Q: What does BLYP give for Zr8Ru3Pd [P4/mmm] (remark: doubtful: it includes the strain energy of another functional's geometry)?
A: The heat of formation is -0.43 eV/atom.